According to scalar-relativistic CCSD(T), a pair of neutral Cl and Cu atoms in vacuum (lowest state identified, atoms colliding head-on, vs. initial relative kinetic energy) (remark: not checked against measurements) has a turning-point distance for a collision energy of 1000 eV of 0.491 angstrom and a turning-point distance for a collision energy of 3000 eV of 0.3276 angstrom.

According to r²SCAN, an O atom (bonded to 4 In; 2.79 Å from the defect) at interstitial H (charge -1; as H on metal; nearest metals In at 1.9 Å, In at 2.2 Å, In at 2.6 Å, In at 3.2 Å and In at 3.3 Å) in amorphous In-Ga-Zn oxide (In:Ga:Zn = 10:1:1) (remark: not checked against measurements; a learned potential made the glass; usually not the lowest form at this charge; without the cell's charged background, about 0.2 eV higher per unit of positive charge; with the core hole its sign may differ) has an initial-state contribution to the O 1s binding energy shift from the average over O atoms in the defect-free film of -0.23 eV and a change in the atom's initial-state O 1s binding energy on introducing the defect of 0.04 eV.